First-principles data

When the reaction N-SiH(NMe2)2* + NH3 + NH3 → N-SiH(NH2)(NMe2)* + HNMe2 + NH3 (co-reactant's ligand exchange; following N-H* + SiH(NMe2)3 → N-SiH(NMe2)2* + HNMe2; the grafted Si is bonded to one NH of the surface) on β-Si<sub>3</sub>N<sub>4</sub>(0001) surface with 6.0 NH<sub>2</sub>/nm² and 6.0 NH/nm² (in-plane supercell area of 1.50 nm²) is calculated with r²SCAN+rVV10, the H-N distance at the transition state (a bond that the reaction forms, shorter of two) is 1.10 Å, the H-N distance at the transition state (a bond that the reaction forms, longer of two) is 1.82 Å, the saddle-point distance R(Si···N) of the bond formed in the reaction is 1.85 Å, the interatomic N-H distance at the TS for the shorter of two bonds that break is 1.06 Å, the interatomic N-H distance at the TS for the longer of two bonds that break is 1.62 Å and the TS bond length of the scissile Si-N bond is 1.90 Å.